Computed values

When cesium manganese telluride (Cs2Mn3Te4) (Ibam) is calculated with r2SCAN+rVV10, the largest atomic moment is 4.32 μB, the magnetisation is 0.00 T and the lead of parallel spins over the best other order is -207 meV per magnetic atom.